DD-r²SCAN gives Y replacing Ge (Y_Ge) in α-quartz GeO2 (N↑ − N↓ equivalent to 2 μB at q = +1 and 1 μB at q = 0) (remark: it has rearranged away from the named sites; the same atoms are lower as another defect; the spin is unsure) a donor level (0/+) above E_v of 2.51 eV and a donor level (0/+) below E_c of 5.32 eV.
HSE06 on r²SCAN geometries predicts that an O atom (bonded to 1 Ga and 3 Zn; 2.91 Å from the defect) at an O vacancy with one H 2.1 Å away (charge -1; as H on metal; the missing O was bonded to 2 Ga and 1 Zn; the metals nearest to the vacant site are Ga at 1.4 Å, Ga at 1.4 Å, Zn at 2.1 Å, In at 3.1 Å and Zn at 3.1 Å) in amorphous In-Ga-Zn oxide (In:Ga:Zn = 1:1:2) (remark: such values missed their lab check; a learned potential made the glass; metals trap two of the electrons, and in HSE06 such forms are almost never as stable as charge +1) has an oxygen-17 quadrupolar coupling C_Q of 2.30 MHz.
r²SCAN predicts that Nb at the Rh(111)/α-quartz SiO2(0001) coincidence interface with O-terminated SiO2 (solute on an Rh site 0.3 Å from the interface, one per 0.81 nm², 13:4 cell match, 13.9° rotation, SiO2 strain -1.5% and -1.5%) (remark: not checked against measurements; an idealized interface, with no sites tried inside the SiO2; may depend strongly on the coverage) has an energy change on moving the solute from a substitutional site in bulk Rh to the segregation site of -1.26 eV.
RPBE gives a single Sn atom adsorbed on W(100) (remark: the same calculation in r2SCAN+rVV10 missed its lab check on metal adatoms) a ΔE_ads from the free atom (negative = exothermic) of -4.544 eV.
LDA + Kubo-Greenwood on PBEsol geometries predicts that randomly placed Co atoms on Al sites in Al (space group Fm-3m) (2.9 per 100 lattice sites, begun with parallel moments, atoms at rest, averaged over directions) has a residual resistivity ρ_↑ of the spin channel parallel to the initial magnetic moments of 18 μΩ·cm and a residual resistivity ρ_↓ of the spin channel antiparallel to the initial magnetic moments of 18 μΩ·cm.
r²SCAN on r²SCAN+rVV10 geometries predicts that an N atom (bonded to 2 C and Si) of intact adsorbed SiH3(NiPr2) on bare C54-TiSi2(001) (coverage 0.64 per nm²) (remark: the thin slab distorts; the surface is metastable, as it has a lower form; a bond of the surface opens) has a Bader atomic charge q(N) in the electronic ground state of -1.52 e, a net Bader charge of the core-ionized nitrogen atom, core-hole charge included of -1.33 e and a change in adsorbate Bader electron population from the ground state to the core-hole state (overestimates electron transfer) of 0.53.
HSE gives an interstitial H atom near the interface of a SiO2 layer on Si(110) (within amorphous SiO2, 4.4 Å off interface 1, attached to 1 O in charge state q = +1, to 1 Si in charge state q = -1) (remark: one site in one model; its depth differs with its charge) a net spin moment, q = +1 of 0.00 μ_B, a distance from the H atom to its nearest bonded neighbor, O, in the +1 charge state of 1.054 angstrom and an IAO partial charge on H (charge state +1) of 0.40 e.
HSE predicts that S on C's site next to Ti on Si's site in 4H-SiC (space group P63mc) (4H polytype, charge +1, spin 1/2, on the quasi-cubic site of C and the quasi-cubic site of Si, about Cs symmetry, nucleus: Si with 3 C at 1.84 to 1.85 Å and 1 S at 2.17 Å, 3.78 Å from the atom with the most spin, mean of 2 alike) (remark: not fully relaxed) has a spin-up minus spin-down electron count in the atom's Voronoi cell of 0.011 electrons, a net s-electron spin within the atom's projector augmented-wave sphere of 0.002 electrons, a p contribution to the site's PAW-sphere spin magnetisation of 0.004 electrons and an atomic d spin population ρ_d (PAW sphere) of 0.001 electrons.
GGA-PBEsol gives a single Co adatom on Ru(0001) with Zr in a quarter of its top layer (remark: not checked against measurements; the added element's arrangement is assumed) an E_a for hopping along the fast-diffusion direction of 1.124 eV.
HSE06-D3(BJ)//r²SCAN+rVV10 predicts that the etch step (*O)SiF3 + *Si-F → *O-*Si + SiF4(g) (SiF4 leaving, with a neighbour's F; once the site has reacted with 1 HF) on F-terminated α-quartz SiO2(0001) (9.7 F/nm²) (1.44 nm² surface cell) (remark: r2SCAN+rVV10 missed its lab check on desorption) has a reaction energy to separated products of 2.65 eV.
r²SCAN gives Si (space group P6_3/mmc) (hexagonal-diamond structure, in tension along [10-10], other stresses relaxed) (remark: this method missed its lab check) an ideal tensile strength (ITS, first local maximum in true stress) of 21.7 GPa and a σ_ideal/E of 0.119.
r²SCAN gives the Be–B complex (Be_i–B_Ga) in GaN (charge 0, C1 but nearly Cs symmetry, local vibrational mode: the 12th highest of 13, in a phonon gap) (remark: its lab check passed, but had no case like this) a harmonic frequency of 381 cm-1, a harmonic LVM frequency for ¹⁰B instead of ¹¹B at the defect B site of 382 cm-1 and a harmonic vibrational frequency with one ¹⁴N atom 1.43 Å from the defect's B replaced by ¹⁵N of 376 cm-1.